Calculated properties

crystal  space group  system  theory  remark  result
rhombohedral Bi2Se3  R-3m  Ir on Bi's site  r2SCAN+rVV10 with HSE06 band edges  spin-orbit coupling matters here, and is left out; less sure for a partly filled d or f shell; a charge may not be stable; this method missed its lab check  (1+/0) thermodynamic transition level above the valence band edge 0.07 eV; (1+/0) thermodynamic transition level below the conduction band edge 0.74 eV
zircon (ZrSiO4)  -  V_Zr–H_i center, charge -1, C1 symmetry, local vibrational mode: the 2nd highest of 3, mainly a stretch of Si-O, in a phonon gap  DFT (r2SCAN)  its lab check passed, but had no case like this  harmonic ¹⁶O → ¹⁸O isotope shift for the defect O atom -25.2 1/cm; ²⁸Si→³⁰Si isotope shift of the harmonic frequency for one Si atom 1.71 Å from the defect's O -6.7 1/cm
reaction Al(acac)Cl2* → Al(acac)Cl* + Cl* on Al/Cu-terminated θ-CuAl2(101)  -  acac: acetylacetonate  harmonic transition-state theory on r2SCAN+rVV10//rev-vdW-DF2  the same calculation in rev-vdW-DF2 missed its lab check on barriers; no saddle, as the path falls straight to the products  log10 kf(200 °C) in s⁻¹ 13.0; log10 kf(300 °C) in s⁻¹ 13.1; log10 kf(400 °C) in s⁻¹ 13.1; log10 of the reverse rate constant in s⁻¹ at 300 °C, per site at unit coverages 7.5; reactive sticking coefficient at 300 °C (log10) 0.0
gaseous Ga(allyl)3  -  name: tris(allyl)gallium  binary-encounter-Bethe (BEB) theory on G0W0 levels//ωB97X-D3(BJ)  not checked against measurements  Maxwellian electron-impact ionization rate coefficient at Te = 2 eV 1e-15 m³/s; Maxwellian electron-impact ionization rate coefficient at Te = 3 eV 7.1e-15 m³/s; Maxwellian electron-impact ionization rate coefficient at Te = 5 eV 4.2e-14 m³/s; Maxwellian electron-impact ionization rate coefficient at Te = 10 eV 2e-13 m³/s
O vacancy with 2 N in place of 2 O beside it near the interface of orthorhombic HfO2(100) on amorphous SiO2  -  0.7 Å into the orthorhombic HfO2 from interface 1  HISS  one site in one model; the defect moves or rebonds away from this site; includes a wider rearrangement of the stack; the same calculation in HSE06 missed its lab check  (0/-2) charge transition level above the VBM of orthorhombic HfO2 6.24 eV
ferroelectric orthorhombic hafnium(IV) oxide  -  W_Hf, charge 0, spin 1, about C1 symmetry, nucleus: Hf with 7 O at 2.03 to 2.25 Å, 3.48 Å from the atom with the most spin  DD-PBE0 on HSE06 geometries  hardly checked against measurements for such a metal; the electron may be partly the host's own; the isotropic part lacks core polarization  isotropic hyperfine coupling constant of ¹⁷⁷Hf 7.05 MHz; ¹⁷⁷Hf dipolar HFC A_dip (A∥ = A_iso + 2A_dip) 0.33 MHz
diamond-cubic Ge  Fd-3m  Te on Ge's site, charge +1, 1 unpaired electron  DFT (r2SCAN)  -  Te off-centering distance d_off 0.00 Å
solid Fe(C20H28) (C20H28 has SMILES CC(C)(C)C([c-]1cccc1)C([c-]1cccc1)C(C)(C)C)  -  molecular crystal, space group C2, 3 formula units per primitive cell, an ordered model of a disordered crystal  rev-vdW-DF2  -  ρ_calc 1.308 g/cc; unique-axis length 9.737 Å
Co  P63/mmc  free-standing 1.7 nm thick (10-10) film, 16 atomic layers, both faces Co-terminated and cut 0.71 Å above the next layer  DFT (PBEsol)  not checked against measurements  energy per atom relative to the bulk crystal at 0 K 0.204 eV atom⁻¹; energy relative to bulk, normalised to the nominal surface area (T = 0 K) 2.69 J m⁻²
2H-molybdenum(IV) telluride  -  Ge_Mo, in the growth that favours it most, with chemical potentials relative to the elements of -0.13 eV for Ge and -0.92 eV for Mo  r2SCAN+rVV10 with HSE06 band edges  not checked against measurements  ΔEf(q = +2) with the Fermi energy at the VBM 1.83 eV; ΔEf(q = +1) with the Fermi energy at the VBM 1.99 eV; ΔEf(q = -1) with the Fermi energy at the VBM 2.97 eV; ΔEf(q = -2) with the Fermi energy at the VBM 4.04 eV
a free-standing (001) film of 6 cation layers cut from tetragonal (P42/nmc) ZrO2  -  indexed on a 3.6 × 3.6 × 5.2 Å cell, with 4 H2O taken up on each face per 26 Å² cell  r2SCAN+rVV10  this method missed its lab check; the bare film is only metastable; it may have no barrier to the lower form; only metastable  adsorption energy per H2O relative to the bare film (negative if favorable) -1.034 eV
cubic gold  Fm-3m  Se solute atom at an Au lattice site, coherent TB on (111),  r2SCAN (VASP)  not checked against measurements; a lower structure may be missing  segregation energy at the site closest to the fault plane (negative = bound) -0.045 eV; segregation energy at the lowest-energy site near the fault (negative = bound) -0.050 eV